Calculated properties

| compound | case | theory | remark | result |
|---|---|---|---|---|
| a-InGaZnO (In:Ga:Zn = 2:3:1) | Ga atom (bonded to 4 O; to 5 O without the defect; 3.53 Å from the defect) at interstitial H (charge -1; as a hydroxyl; nearest metals In at 2.6 Å, Ga at 2.8 Å, In at 2.9 Å, Ga at 3.0 Å and In at 3.1 Å) | LAK on r2SCAN geometries | such values missed their lab check; a learned potential made the glass; metals trap two of the electrons, and in HSE06 such forms are almost never as stable as charge +1; includes a lasting rearrangement of the glass; the sign means little, as η is near 1 | C_Q (e²qQ/h) of ⁷¹Ga -16.5 MHz |
| amorphous Ga-Zn oxide (Ga:Zn = 5:1) | Ga atom (bonded to 5 O; 3.24 Å from the defect) at an O vacancy with one H 2.8 Å away (charge -1; as H on metal; the missing O was bonded to 3 Ga; the metals nearest to the vacant site are Ga at 1.5 Å, Ga at 1.6 Å, Ga at 2.3 Å, Ga at 2.9 Å and Ga at 3.1 Å) | LAK on r2SCAN geometries | such values missed their lab check; a learned potential made the glass; metals trap two of the electrons | C_Q (e²qQ/h) of ⁷¹Ga 19.4 MHz |
| amorphous Ga2O3 | Ga atom (bonded to 4 O; 2.50 Å from the defect) at an O vacancy (charge +2; the missing O was bonded to 3 Ga; nearest metals Ga at 1.8 Å, Ga at 2.5 Å, Ga at 2.5 Å, Ga at 2.5 Å and Ga at 3.1 Å) | LAK on r2SCAN geometries | such values missed their lab check; a learned potential made the glass; includes a lasting rearrangement of the glass | C_Q (e²qQ/h) of ⁷¹Ga -13.4 MHz |
| a-InGaZnO (In:Ga:Zn = 1:2:1) | Ga atom (with a share of the trapped electrons; neighbours O at 1.90, 1.98 and 2.07 Å; nearest metal Zn at 2.58 Å; 1.57 Å from the defect) at an O vacancy holding one H (charge -1; as H on metal; the missing O was bonded to 1 In, 1 Ga and 1 Zn; nearest metals Ga at 1.6 Å, Zn at 1.7 Å, In at 2.5 Å, Zn at 3.2 Å and Ga at 3.2 Å) | HSE06 on r2SCAN geometries | such values missed their lab check; a learned potential made the glass; metals trap two of the electrons, and in HSE06 such forms are almost never as stable as charge +1 | C_Q (e²qQ/h) of ⁷¹Ga -34.5 MHz; EFG asymmetry parameter η 0.60 |
| a-InGaZnO (In:Ga:Zn = 2:1:2) | Ga atom (with a share of the trapped electrons; neighbours O at 1.92, 1.94 and 1.97 Å; nearest metal Zn at 2.41 Å; 1.82 Å from the defect) at an O vacancy holding one H (charge -1; as H on metal; the missing O was bonded to 1 In, 1 Ga and 1 Zn; nearest metals Ga at 1.8 Å, Zn at 1.9 Å, Zn at 2.5 Å, In at 2.7 Å and Ga at 3.6 Å) | LAK on r2SCAN geometries | such values missed their lab check; a learned potential made the glass; it may ionize in a larger cell; metals trap two of the electrons, and in HSE06 such forms are almost never as stable as charge +1 | C_Q (e²qQ/h) of ⁷¹Ga -28.5 MHz; EFG asymmetry parameter η 0.41 |
| a-InGaZnO (In:Ga:Zn = 1:1:2) | Ga atom (bonded to 4 O; 3.59 Å from the defect) at interstitial H (charge -1; as H on metal; nearest metals Ga at 1.6 Å, In at 2.2 Å, Zn at 2.6 Å, Zn at 2.7 Å and Ga at 3.6 Å) | LAK on r2SCAN geometries | such values missed their lab check; a learned potential made the glass; usually not the lowest form at this charge; includes a lasting rearrangement of the glass | C_Q (e²qQ/h) of ⁷¹Ga -10.6 MHz |
| amorphous In-Ga-O with In:Ga = 2:1 | Ga atom (neighbours O at 1.88, 1.94, 1.98 and 2.04 Å; H at 1.67 Å; nearest metal In at 3.17 Å; 1.67 Å from the defect) at an O vacancy holding one H (charge -1; as H on metal; the missing O was bonded to 3 In and 1 Ga; nearest metals In at 1.9 Å, Ga at 2.1 Å, In at 2.1 Å, In at 2.6 Å and In at 3.3 Å) | DFT-r2SCAN | such values missed their lab check; a learned potential made the glass; the structure isn't a minimum in HSE06; it may ionize in a larger cell; metals trap two of the electrons, and in HSE06 such forms are almost never as stable as charge +1; the sign means little, as η is near 1 | C_Q (e²qQ/h) of ⁷¹Ga 22.2 MHz; EFG asymmetry parameter η 0.89 |
| amorphous In-Ga-O with In:Ga = 1:1 | Ga atom (neighbours O at 1.81, 1.88 and 1.97 Å; H at 1.56 Å; nearest metal Ga at 2.77 Å; 1.56 Å from the defect) at an O vacancy holding one H (charge -1; as H on metal; the missing O was bonded to 1 In and 2 Ga; nearest metals Ga at 2.0 Å, Ga at 2.2 Å, In at 2.3 Å, In at 2.8 Å and In at 3.5 Å) | LAK on r2SCAN geometries | such values missed their lab check; a learned potential made the glass; metals trap two of the electrons, and in HSE06 such forms are almost never as stable as charge +1; includes a lasting rearrangement of the glass | C_Q (e²qQ/h) of ⁷¹Ga 33.8 MHz; EFG asymmetry parameter η 0.60 |
| amorphous In-Ga-Zn oxide (In:Ga:Zn = 1:3:6) | Ga atom (bonded to 4 O; 2.94 Å from the defect) at interstitial H (charge -1; as H on metal; nearest metals Zn at 1.6 Å, Zn at 1.8 Å, Zn at 2.6 Å, Ga at 2.9 Å and Ga at 3.4 Å) | LAK on r2SCAN geometries | such values missed their lab check; a learned potential made the glass; usually not the lowest form at this charge; includes a lasting rearrangement of the glass; the sign means little, as η is near 1 | C_Q (e²qQ/h) of ⁷¹Ga 15.2 MHz |
| a-InGaZnO (In:Ga:Zn = 1:4:1) | Ga atom (bonded to 5 O at 1.88 to 2.00 Å), defect-free, quenched sample 8 | LAK on r2SCAN geometries | such values missed their lab check; a learned potential made the glass | C_Q (e²qQ/h) of ⁷¹Ga 9.9 MHz |
| amorphous Ga-Zn oxide (Ga:Zn = 2:1) | Ga atom (bonded to 4 O; 3.25 Å from the defect) (the lower in coupling of 2 such) at an O vacancy holding two H (charge 0; as two H on metals; the missing O was bonded to 2 Ga and 1 Zn; nearest metals Ga at 2.0 Å, Zn at 2.0 Å, Ga at 2.3 Å, Ga at 3.2 Å and Ga at 3.2 Å) | DFT-r2SCAN | such values missed their lab check; a learned potential made the glass | C_Q (e²qQ/h) of ⁷¹Ga 7.0 MHz; EFG asymmetry parameter η 0.24 |
| a-InGaZnO (In:Ga:Zn = 2:1:1) | Ga atom (bonded to 4 O; 3.53 Å from the defect) at an O vacancy with one H 2.1 Å away (charge -1; as H on metal; the missing O was bonded to 2 Ga and 1 Zn; the metals nearest to the vacant site are Ga at 1.6 Å, Zn at 1.9 Å, Ga at 1.9 Å, Ga at 2.7 Å and Zn at 3.4 Å) | DFT-r2SCAN | such values missed their lab check; a learned potential made the glass; it may ionize in a larger cell; metals trap two of the electrons, and in HSE06 such forms are almost never as stable as charge +1; the sign means little, as η is near 1 | C_Q (e²qQ/h) of ⁷¹Ga -4.7 MHz; EFG asymmetry parameter η 0.95 |
| amorphous In-Ga oxide (In:Ga = 1:2) | Ga atom (bonded to 5 O; 3.76 Å from the defect) at an O vacancy (charge +2; the missing O was bonded to 3 Ga; nearest metals Ga at 1.9 Å, Ga at 2.2 Å, Ga at 2.6 Å, In at 2.8 Å and Ga at 3.1 Å) | HSE06 on r2SCAN geometries | such values missed their lab check; a learned potential made the glass; includes a lasting rearrangement of the glass | C_Q (e²qQ/h) of ⁷¹Ga -16.9 MHz |
| amorphous In-Ga-Zn oxide (In:Ga:Zn = 3:2:1) | Ga atom (bonded to 5 O; 3.35 Å from the defect) at an O vacancy holding one H (charge -1; as H on metal; the missing O was bonded to 2 In and 2 Ga; nearest metals Ga at 1.6 Å, Ga at 1.7 Å, In at 2.5 Å, In at 2.9 Å and In at 3.5 Å) | DFT-r2SCAN | such values missed their lab check; a learned potential made the glass; metals trap two of the electrons, and in HSE06 such forms are almost never as stable as charge +1; includes a lasting rearrangement of the glass | C_Q (e²qQ/h) of ⁷¹Ga -21.5 MHz; EFG asymmetry parameter η 0.28 |
| amorphous In-Ga oxide (In:Ga = 1:5) | Ga atom (bonded to 4 O; to 5 O without the defect; 2.47 Å from the defect) at an O vacancy holding one H (charge +1; as H on metal; the missing O was bonded to 4 Ga; nearest metals Ga at 1.9 Å, Ga at 2.1 Å, Ga at 2.5 Å, Ga at 2.7 Å and Ga at 3.0 Å) | LAK on r2SCAN geometries | such values missed their lab check; a learned potential made the glass; the structure isn't a minimum in HSE06; includes a lasting rearrangement of the glass | C_Q (e²qQ/h) of ⁷¹Ga 11.6 MHz |
| a-InGaZnO (In:Ga:Zn = 3:1:2) | Ga atom (bonded to 4 O; 2.53 Å from the defect) at an O vacancy with one H 4.4 Å away (charge -1; as H on metal; the missing O was bonded to 3 In; the metals nearest to the vacant site are In at 1.5 Å, In at 2.2 Å, Ga at 2.5 Å, In at 2.7 Å and In at 3.5 Å) | HSE06 on r2SCAN geometries | such values missed their lab check; a learned potential made the glass; it may ionize in a larger cell; metals trap two of the electrons, and in HSE06 such forms are almost never as stable as charge +1; includes a lasting rearrangement of the glass | C_Q (e²qQ/h) of ⁷¹Ga 29.1 MHz |
| a-InGaZnO4 (cooling rate 3 K/ps) | Ga atom (bonded to 6 O at 1.92 to 2.13 Å), defect-free, quenched sample 6 | LAK on r2SCAN geometries | such values missed their lab check; a learned potential made the glass | C_Q (e²qQ/h) of ⁷¹Ga 13.8 MHz |
| amorphous Ga-Zn-O with Ga:Zn = 1:2 | Ga atom (bonded to 4 O; 3.89 Å from the defect) at an O vacancy (charge +2; the missing O was bonded to 1 Ga and 3 Zn; nearest metals Zn at 2.3 Å, Zn at 2.8 Å, Zn at 3.3 Å, Zn at 3.3 Å and Zn at 3.6 Å) | HSE06 on r2SCAN geometries | such values missed their lab check; a learned potential made the glass; includes a lasting rearrangement of the glass | C_Q (e²qQ/h) of ⁷¹Ga 18.6 MHz |
| amorphous Ga-Zn-O with Ga:Zn = 1:1 | Ga atom (bonded to 5 O; 3.70 Å from the defect) at interstitial H (charge +1; as a hydroxyl; nearest metals Zn at 2.3 Å, Zn at 2.4 Å, Zn at 2.4 Å, Zn at 2.6 Å and Ga at 3.6 Å) | HSE06 on r2SCAN geometries | such values missed their lab check; a learned potential made the glass | C_Q (e²qQ/h) of ⁷¹Ga 12.7 MHz |
| a-InGaZnO (In:Ga:Zn = 1:3:2) | Ga atom (bonded to 4 O at 1.82 to 1.86 Å) (the 2nd highest in coupling of 3 such), defect-free, quenched sample 8 | LAK on r2SCAN geometries | such values missed their lab check; a learned potential made the glass; the sign means little, as η is near 1 | C_Q (e²qQ/h) of ⁷¹Ga 13.4 MHz |
| amorphous In-Ga-Zn oxide (In:Ga:Zn = 5:1:3) | Ga atom (bonded to 4 O; 3.00 Å from the defect) at an O vacancy holding one H (charge -1; as H on metal; the missing O was bonded to 4 In; nearest metals In at 1.7 Å, In at 1.8 Å, In at 2.2 Å, In at 2.4 Å and Zn at 3.2 Å) | HSE06 on r2SCAN geometries | such values missed their lab check; a learned potential made the glass; it may ionize in a larger cell; metals trap two of the electrons, and in HSE06 such forms are almost never as stable as charge +1; the sign means little, as η is near 1 | C_Q (e²qQ/h) of ⁷¹Ga -11.5 MHz |